Simulation summary

According to PET-OMat-S+D3(BJ) (machine-learned potential), orthorhombic Cd$_3$ZnS$_4$ (Pmm2) has a bulk modulus of 62 GPa.
According to MACE-MPA-0 (machine-learned potential), TaTi3O8 (Pmmm) has a bulk modulus of 193 GPa.
According to DFT (PBEsol), tetragonal InGa$_2$Sb$_3$ (I-4m2) has a bulk modulus of 48 GPa.
At the SevenNet-0 (machine-learned potential) level, In3Al2As2P3 (Cm) shows a bulk modulus of 61 GPa.
According to PET-OMat-S (machine-learned potential), Sc2InGaAl2N6 (C2) has a bulk modulus of 190 GPa.
At the DFT (PBEsol) level, LuNiZnIn (F-43m) shows a bulk modulus of 103 GPa.
According to DFT (PBE), antiperovskite Sr$_3$PbO has a bulk modulus of 41 GPa.
According to MACE-MPA-0 (machine-learned potential), tetragonal Zn$_2$CdHgS$_4$ (P-42m) has a bulk modulus of 59 GPa.
At the PET-OMAD-S+D3(BJ) (machine-learned potential) level, trigonal Mg$_3$ICl$_5$ (P31m) shows a bulk modulus of 22 GPa.
According to PET-MAD-S 1.6+D3(BJ) (machine-learned potential), trigonal CsRbTiF$_6$ (P3m1) has a bulk modulus of 32 GPa.
At the rigid-ion Morse (force field) level, alpha-quartz germanium(IV) oxide (P3$_1$21) shows a bulk modulus of 9 GPa. As measured, it has a bulk modulus of 30.5 GPa (quartz).
According to DFT (PBEsol), monoclinic Al$_{10}$InGaN$_{12}$ (C2/m) has a bulk modulus of 250 GPa.